DFT results

HSE predicts that an O vacancy in an W(110)/amorphous HfO$_{2}$/W(110) stack with 6.2 more O per nm² (3-fold Hf-coordinated site in a-HfO$_{2}$, 7.9 Å from the electrode's outermost plane at interface 1, 8.8×10¹³ cm⁻²) (remark: one site in one model; only metastable here; not checked against measurements) has a formation energy at the electrode's Fermi level (against O2 molecules) of 5.87 eV, a scavenging energy to move this site's O into the electrode (negative if favourable) (between the electrode's inner atoms) of 6.45 eV and an energy to move this site's O to the nearer interface (negative if favourable) of 2.13 eV.
r²SCAN on HSE06 geometries gives the H$_{i}$–H$_{i}$ center in rutile O$_{2}$Ti (charge 0, spin 1, about C1 symmetry, nucleus: O with 3 Ti at 1.88 to 2.03 Å, 2.03 Å from the atom with the most spin) (remark: the sign means little, as η is near 1) a quadrupole coupling eQVzz/h of ¹⁷O of 1.12 MHz.
r²SCAN predicts that a Zn atom (bonded to 5 O; 3.44 Å from the defect) at an O vacancy holding one H (charge -1; as H on metal; the missing O was bonded to 3 Ga; nearest metals Ga at 1.8 Å, Ga at 2.4 Å, Ga at 2.5 Å, Ga at 2.6 Å and Zn at 3.0 Å) in Ga-Zn-O in the amorphous phase (Ga:Zn at. ratio 2:1) (remark: not checked against measurements; a learned potential made the glass; metals trap two of the electrons, and in HSE06 such forms are almost never as stable as charge +1; without the cell's charged background, about 0.2 eV higher per unit of positive charge; with the core hole its sign may differ) has an initial-state Zn 1s binding-energy shift (relative to its element's mean in the defect-free film) of -0.32 eV and an initial-state Zn 1s binding-energy shift (relative to the same atom without the defect) of -0.13 eV.
PBEsol ΔSCF on r²SCAN+rVV10 geometries gives a C atom (bonded to 3 H and O; one of 3 alike) of intact adsorbed Si(nPr)(OMe)3 on bare Cu(111) (coverage 0.67 per nm²) (remark: not checked against measurements) a core-level C 1s binding-energy shift (relative to C bonded to 3 H and O in gaseous Si(nPr)(OMe)3, after adding the adsorbate-free surface's work function) of -0.74 eV.
CCSD(T)//ωB97X-D3(BJ) predicts that the gas-phase electron–RuOCl2 collision process yielding the RuCl2⁺ fragment ion, a neutral O atom and 2 free electrons (remark: not checked against measurements; some of this molecule's thresholds have a large triples correction; a ground state's spin is unsure; spin-contaminated) has a thermochemical threshold energy at 0 K of 14.15 eV.
PBE0-D3(BJ) predicts that gaseous NbCl4(OEt) has a dipole moment of 4.48 D, a HOMO energy of -8.57 eV, a theoretical HOMO-LUMO gap of 5.39 eV, a zero-point energy of 199.8 kJ/mol, a standard entropy at 298 K of 469 J/(mol K) and a harmonic wavenumber of the strongest infrared band of 1158 cm-1.
LAK on r²SCAN geometries predicts that an In atom (bonded to 6 O; 2.83 Å from the defect) at interstitial H (charge -1; as H on metal; nearest metals Zn at 1.6 Å, Zn at 1.9 Å, In at 2.5 Å, Zn at 2.7 Å and In at 2.8 Å) in melt-quenched amorphous InGaZnO$_{4}$ (quench rate 3 K/ps) (remark: such values missed their lab check, which had only other elements; a learned potential made the glass; usually not the lowest form at this charge; includes a lasting rearrangement of the glass) has a quadrupole coupling C_Q of ¹¹⁵In of 256 MHz.
transition-state theory on CCSD(T)//PBE0-D3(BJ) predicts that the gas-phase reaction Cd(NEt2)2 → Cd(NHEt)(NEt2) + C2H4 (remark: not checked against measurements; a lower saddle may have been missed) has a log10 of the high-pressure rate constant in s⁻¹ (200 °C) of -14.5, a log10 of the high-pressure rate constant in s⁻¹ (300 °C) of -9.6 and a log10 of the high-pressure rate constant in s⁻¹ (400 °C) of -6.1.
r²SCAN with semicore states predicts that an O atom (bonded to 3 Ga and 1 Zn at 1.87 to 2.03 Å) in amorphous indium gallium zinc oxide with an atomic ratio of In:Ga:Zn = 1:3:6 (defect-free, melt-quenched sample 2) (remark: such values missed their lab check; a learned potential made the glass) has a quadrupole coupling C_Q of ¹⁷O of -2.03 MHz.
r²SCAN-D4//ωB97X-D3(BJ) gives FeH(g) + e⁻ → Fe⁻(g) + H(g) (remark: not checked against measurements) a thermochemical threshold energy at 0 K of 1.84 eV.
r²SCAN+rVV10 gives Hf$_{0.5}$Zr$_{0.5}$O$_{2}$ (polar orthorhombic Pca2₁) doped with Pb on 3.12% of the cation sublattice and charge-balanced by vacancies on 1.56% of O sites (zero stress, single Zr$_{16}$Hf$_{15}$PbO$_{63}$ SQS, single domain, axis 1 ∥ long axis, axis 3 ∥ P (fluorite reference)) (remark: not checked against measurements) a piezoelectric constant e33 of -1.44 C/m², a piezoelectric constant e31 of -1.61 C/m², a piezoelectric constant e32 of -1.75 C/m², a piezoelectric constant e15 of -0.24 C/m² and a piezoelectric constant e24 of 0.66 C/m².
r²SCAN predicts that CaF$_{2}$ (Fm$\bar{3}$m) (C1 (fluorite) structure, fully relaxed tensile deformation in the [100] direction) (remark: not checked against measurements; approximate; only a few wavevectors were tested) has a true stress at the first instability (by a soft phonon) of 14.1 GPa and an engineering tensile strain at the first instability of 10.3 %.
ωB97M-V//ωB97X-D3(BJ) gives gaseous CF3CF2CFCF2CF3 (remark: not checked against measurements) an adiabatic electron affinity of 2.77 eV.
HSE06 on r²SCAN geometries predicts that an O atom (bonded to 3 In and 1 Zn; 3.63 Å from the defect) at interstitial H (charge -1; as a hydroxyl; nearest metals In at 2.5 Å, Zn at 2.7 Å, In at 2.7 Å, In at 2.8 Å and Zn at 3.1 Å) in amorphous indium gallium zinc oxide with an atomic ratio of In:Ga:Zn = 3:1:1 (remark: such values missed their lab check; a learned potential made the glass; it may ionize in a larger cell; metals trap two of the electrons, and in HSE06 such forms are almost never as stable as charge +1) has a quadrupole coupling C_Q of ¹⁷O of 1.94 MHz.
RPBE predicts that F (interstitial) at the CoSi$_{2}$/3C-SiC coincidence interface ((111)∥(111), both Si-terminated) (areal solute density 1/1.10 nm⁻², commensurate 9:13 surface cells, θ = 13.9°, ε(SiC) = 1.5%, 1.5%) (remark: the same calculation in r2SCAN missed its lab check; an idealized interface, with no sites tried inside the SiC) has a Rice-Wang change in the work of separation per solute atom (negative if embrittling) (solute on the CoSi2 fracture surface) of -1.50 eV.
r²SCAN+rVV10 predicts that a neutral P atom on Si's site in H-covered Si(001)-2×1, strained by +1.5% in its plane (2.44 nm² cell) has a mean length of the P atom's bonds to the host (in the sixth atomic layer) of 2.35 Å, a mean length of the P atom's bonds to the host (in the ninth atomic layer) of 2.36 Å and a mean length of the P atom's bonds to the host (in the top atomic layer, without that site's H) of 2.33 Å.